{"compound": "TaTiSe4", "space_group": "P-6m2", "system": "neutral Ti on the Ta site (Ti_Ta), 24-atom supercell", "method": "PBE+D3(BJ)", "average outward displacement of the defect's nearest neighbors [Å]": -0.017, "greatest distance moved by any host atom [Å]": 0.081}
{"compound": "Cd3ZnS2Te2", "space_group": "Cmm2", "system": "neutral Cd on the Te site (Cd_Te), 32-atom supercell", "method": "r2SCAN", "average outward displacement of the defect's nearest neighbors [Å]": -0.157, "greatest distance moved by any host atom [Å]": 0.846}
{"compound": "NaCl-type tin selenide", "system": "neutral Sn on the Se site (Sn_Se), 32-atom supercell", "method": "PBEsol", "average outward displacement of the defect's nearest neighbors [Å]": 0.020, "greatest distance moved by any host atom [Å]": 0.020}
{"compound": "KO3Br", "space_group": "R3m", "system": "neutral O vacancy, 45-atom cell", "method": "PBE", "average outward displacement of the defect's nearest neighbors [Å]": -0.209, "greatest distance moved by any host atom [Å]": 0.311}
{"compound": "ordered CrSe0.5Te0.5", "space_group": "P-3m1", "system": "neutral Se on the Te site (Se_Te), 32-atom supercell", "method": "PBE", "average outward displacement of the defect's nearest neighbors [Å]": -0.108, "greatest distance moved by any host atom [Å]": 0.115}
{"compound": "B2 YAu", "space_group": "Pm-3m", "system": "neutral Au on the Y site (Au_Y), 32-atom supercell", "method": "PBEsol", "average outward displacement of the defect's nearest neighbors [Å]": 0.155, "greatest distance moved by any host atom [Å]": 0.208}
{"compound": "Mg4CdZnAs4", "space_group": "P1", "system": "neutral Zn on the As site (Zn_As) (next to 1 Cd and 6 Mg), 30-atom supercell", "method": "PBEsol", "average outward displacement of the defect's nearest neighbors [Å]": -0.053, "greatest distance moved by any host atom [Å]": 0.533}
{"compound": "TaNb2N3", "space_group": "P-6m2", "system": "neutral Ta vacancy (V_Ta), 24-atom supercell", "method": "PBE", "average outward displacement of the defect's nearest neighbors [Å]": 0.084, "greatest distance moved by any host atom [Å]": 0.113}
{"compound": "ordered In0.5Al0.5N", "space_group": "P3m1", "system": "neutral In vacancy (V_In) (site 3 of 3), 36-atom supercell", "method": "PBEsol", "average outward displacement of the defect's nearest neighbors [Å]": 0.088, "greatest distance moved by any host atom [Å]": 0.238}
{"compound": "C15 HfCo2", "system": "neutral Co on the Hf site (Co_Hf), 24-atom supercell", "method": "PBE", "average outward displacement of the defect's nearest neighbors [Å]": -0.052, "greatest distance moved by any host atom [Å]": 0.245}
{"compound": "Hf3ZrSi4Se2S2", "space_group": "Cm", "system": "neutral Hf vacancy (V_Hf) (next to 4 S, 1 Se and 4 Si), 48-atom supercell", "method": "PBEsol", "average outward displacement of the defect's nearest neighbors [Å]": 0.012, "greatest distance moved by any host atom [Å]": 0.055}
{"compound": "KFeSe2", "space_group": "C2", "system": "neutral K vacancy (V_K), 32-atom supercell", "method": "r2SCAN", "average outward displacement of the defect's nearest neighbors [Å]": 0.054, "greatest distance moved by any host atom [Å]": 0.201}
{"compound": "W3MoS6Se2", "space_group": "Cm", "system": "neutral S on the Se site (S_Se) (next to 3 W), 36-atom supercell", "method": "PBE+D3(BJ)", "average outward displacement of the defect's nearest neighbors [Å]": -0.007, "greatest distance moved by any host atom [Å]": 0.037}
{"compound": "In3Al3PAs5", "space_group": "P3m1", "system": "neutral In vacancy (V_In) (site 1 of 3), 36-atom supercell", "method": "PBE", "average outward displacement of the defect's nearest neighbors [Å]": -0.130, "greatest distance moved by any host atom [Å]": 0.183}
{"compound": "In3GaP3As", "space_group": "R3m", "system": "neutral P on the Ga site (P_Ga), 32-atom supercell", "method": "PBEsol", "average outward displacement of the defect's nearest neighbors [Å]": -0.044, "greatest distance moved by any host atom [Å]": 0.195}
{"compound": "PbGe", "space_group": "F-43m", "system": "neutral Ge vacancy (V_Ge), 32-atom supercell", "method": "PBE", "average outward displacement of the defect's nearest neighbors [Å]": -0.430, "greatest distance moved by any host atom [Å]": 0.430}
{"compound": "Nb6BiSb", "space_group": "Pm-3", "system": "neutral Sb vacancy (V_Sb), 32-atom supercell", "method": "PBEsol", "average outward displacement of the defect's nearest neighbors [Å]": -0.031, "greatest distance moved by any host atom [Å]": 0.032}
{"compound": "ordered Mg0.6Zn0.4O", "space_group": "C2/m", "system": "neutral O vacancy (V_O) (next to 2 Mg and 4 Zn), 30-atom supercell", "method": "PBEsol", "average outward displacement of the defect's nearest neighbors [Å]": -0.068, "greatest distance moved by any host atom [Å]": 0.142}
{"compound": "Rh3IrO8", "space_group": "C2/m", "system": "neutral Rh vacancy (V_Rh) (site 2 of 2), 24-atom supercell", "method": "PBE", "average outward displacement of the defect's nearest neighbors [Å]": 0.145, "greatest distance moved by any host atom [Å]": 0.191}
{"compound": "ordered AlAs0.5Sb0.5", "space_group": "P3m1", "system": "neutral As vacancy (V_As), 36-atom supercell", "method": "PBEsol", "average outward displacement of the defect's nearest neighbors [Å]": -0.407, "greatest distance moved by any host atom [Å]": 1.201}
{"compound": "face-centered cubic magnesium", "system": "neutral Mg vacancy (V_Mg), 27-atom supercell", "method": "PBEsol", "average outward displacement of the defect's nearest neighbors [Å]": -0.031, "greatest distance moved by any host atom [Å]": 0.031}
{"compound": "Zr3O", "space_group": "P6_322", "system": "neutral O vacancy (V_O), 24-atom supercell", "method": "PBE", "average outward displacement of the defect's nearest neighbors [Å]": 0.014, "greatest distance moved by any host atom [Å]": 0.038}
{"compound": "RuCuAl4", "space_group": "P4/mmm", "system": "neutral Ru on the Al site (Ru_Al), 24-atom supercell", "method": "PBEsol", "average outward displacement of the defect's nearest neighbors [Å]": -0.163, "greatest distance moved by any host atom [Å]": 0.558}
{"compound": "ScGaAl2N4", "space_group": "Pm", "system": "neutral N vacancy (next to 3 Al and 1 Ga), 32-atom cell", "method": "PBEsol", "average outward displacement of the defect's nearest neighbors [Å]": 0.030, "greatest distance moved by any host atom [Å]": 0.200}